DFT results

When L10 NiFe is calculated with DFT (r2SCAN), the mean density of states in a window of roughly ±0.2 eV centred on E_F is 0.593 states/eV per atom, the average Fermi velocity is 5.316 10⁵ m/s, the degree of spin polarisation around E_F is -56.56 % and the highest spin moment of any atom is 2.910 μ_B. Measurements on Fe0.5Ni0.5 (alloy, Fm-3m) find an ordered moment of 2.6 μB (for Fe, neutron diffraction and magnetometry).
We ran LAK on MoNbSe4 in P-6m2 (pressurized to 4 GPa) and found that its mean density of states in a window of roughly ±0.2 eV centred on E_F is 0.428 states/eV per atom.
We ran DFT-PBE on FeCoNi2B4 in Pm and found that its mean density of states in a window of roughly ±0.2 eV centred on E_F is 0.390 states/eV per atom.
When zirconium(III) nitride in P6_3/mmc is calculated with DFT (r2SCAN), the mean density of states in a window of roughly ±0.2 eV centred on E_F is 0.261 states/eV per atom.
When Ca3SiGe5 in R3 (biaxially strained by -0.8% in the (0001) plane) is calculated with DFT (r2SCAN), the mean density of states in a window of roughly ±0.2 eV centred on E_F is 0.085 states/eV per atom.
When MnSnSe3 in R3 (no spin) is calculated with RPBE, the mean density of states in a window of roughly ±0.2 eV centred on E_F is 0.708 states/eV per atom.
We ran revTPSS on W4N3 in I4/mmm and found that its mean density of states in a window of roughly ±0.2 eV centred on E_F is 0.717 states/eV per atom.
We ran PBE+D3(BJ) on Cu3SbSe4 in I-42m and found that its mean density of states in a window of roughly ±0.2 eV centred on E_F is 0.325 states/eV per atom.
When TiRh in P4/mmm (biaxially strained by -1% in the (110) plane) is calculated with LDA+SOC, the mean density of states in a window of roughly ±0.2 eV centred on E_F is 1.271 states/eV per atom and the average Fermi velocity is 3.482 10⁵ m/s.
We ran rVV10 on ScVBr6 in P-31m (+2% axial strain along [1-100] at fixed cross-section) and found that its mean density of states in a window of roughly ±0.2 eV centred on E_F is 0.736 states/eV per atom, its degree of spin polarisation around E_F is 100 %, its highest spin moment of any atom is 1.823 μ_B, its strain energy per atom is 0.845 meV atom⁻¹ and its uniaxial stress (+ tensile, − compressive) is 0.454 GPa.
We ran r²SCAN+SOC on YRu2P2 in I4/mmm and found that its mean density of states in a window of roughly ±0.2 eV centred on E_F is 0.344 states/eV per atom.
When VPtTe4 in P2/m (+1.5% [001] uniaxial strain) is calculated with PBE+D3(BJ), the mean density of states in a window of roughly ±0.2 eV centred on E_F is 0.558 states/eV per atom, the degree of spin polarisation around E_F is 42.93 %, the highest spin moment of any atom is 1.613 μ_B, the strain energy per atom is 0.789 meV atom⁻¹ and the uniaxial stress (+ tensile, − compressive) is 0.697 GPa.
When a sheet of NbSe2 (-1.5% biaxial strain in its plane) is calculated with DFT (LDA), the mean density of states in a window of roughly ±0.2 eV centred on E_F is 0.895 states/eV per atom, the strain energy per atom is 6.087 meV atom⁻¹ and the average in-plane stress (tensile positive) is -1.963 N/m.
We ran DFT-PBE on SrAg2Si2 in I4/mmm and found that its mean density of states in a window of roughly ±0.2 eV centred on E_F is 0.298 states/eV per atom.
When NbTaSi2 in Pmm2 is calculated with DFT-PBEsol, the mean density of states in a window of roughly ±0.2 eV centred on E_F is 0.383 states/eV per atom and the average Fermi velocity is 6.819 10⁵ m/s.
We ran DFT-PBEsol on θ-dinickel silicide in P6_3/mmc (pressurized to 6 GPa) and found that its mean density of states in a window of roughly ±0.2 eV centred on E_F is 0.541 states/eV per atom.